rock-salt MgO supercell with 8 of its 16 Mg atoms replaced by Be, lowest-energy configuration found, zero stress, space group I41/a, pseudocubic axes with a ≤ b ≤ c; PBEsol on r2SCAN+rVV10 geometries (remark: not checked against measurements; the rock-salt cell is probably only metastable; the rock-salt cell is far from its ideal form); ⟨Z*aa⟩ of O -1.84 e; average Born effective charge of O along the b axis -1.87 e; mean cc component of the Born effective charge tensor of O -1.87 e
a (101) superlattice of rutile TiO2 and SnO2, 1 and 3 cation planes in turn, stress-free, space group Pc, the ideal rutile cell's axes; PBEsol on r2SCAN+rVV10 geometries (remark: not checked against measurements); ⟨Z*aa⟩ of O -2.26 e; average Born effective charge of O along the b axis -2.30 e; mean cc component of the Born effective charge tensor of O -2.54 e
rutile-type TiO₂ with 1 substitutional Ga on the Ti sublattice and 1 interstitial Li per 16-formula-unit cell, space group Cm, lowest-energy configuration sampled, fully relaxed at zero pressure, a ≤ b in the parent rutile frame; PBEsol on r2SCAN+rVV10 geometries (remark: not checked against measurements; the rutile cell can't hold a distortion that may lower it); ⟨Z*aa⟩ of O -2.85 e; average Born effective charge of O along the b axis -2.88 e; mean cc component of the Born effective charge tensor of O -3.54 e; ⟨Z*aa⟩ of Li 1.21 e; average Born effective charge of Li along the b axis 1.03 e; mean cc component of the Born effective charge tensor of Li 1.13 e
perovskite (BaTiO₃)_8 containing 6 Ba-site Sr and 6 Ti-site Hf, 1 SQS, stress = 0, SG Cc, pseudocubic a ≤ b ≤ c; PBEsol on r2SCAN+rVV10 geometries (remark: not checked against measurements); ⟨Z*aa⟩ of O -2.87 e; average Born effective charge of O along the b axis -2.87 e; mean cc component of the Born effective charge tensor of O -2.77 e
rock-salt SrO supercell with 2 of its 16 Sr atoms replaced by Mg, Cm structure, one quasi-random supercell, no external stress, pseudo-cubic axes a, b, c from shortest to longest; PBEsol on r2SCAN+rVV10 geometries (remark: not checked against measurements); ⟨Z*aa⟩ of O -2.42 e; average Born effective charge of O along the b axis -2.39 e; mean cc component of the Born effective charge tensor of O -2.39 e
perovskite (BaTiO₃)_8 containing 2 Ba-site Na and 2 Ti-site Nb, Cm structure, one quasi-random supercell, no external stress, pseudo-cubic axes a, b, c from shortest to longest; PBEsol on r2SCAN+rVV10 geometries (remark: not checked against measurements); ⟨Z*aa⟩ of O -3.12 e; average Born effective charge of O along the b axis -3.12 e; mean cc component of the Born effective charge tensor of O -2.84 e